Simulation summary

[PBEsol] NiAs-type CrSb (space group P63/mmc), (11-20) surface, 5.9 Å film: magnetization M = 1.50 μB/atom
[PBE] vanadium tantalum oxide VTaO4 (space group Cmmm), (010) surface plane, t_film = 13.5 Å: magnetization M = 0.33 μB/atom
[PBE] iron cobalt boride FeCoB (space group Fmmm), (110) surface plane, t_film = 5.4 Å: magnetization M = 1.11 μB/atom
[AM05] intermetallic NiPt (space group P-6m2), (11-20) surface plane, t_film = 9.4 Å: magnetization M = 0.53 μB/atom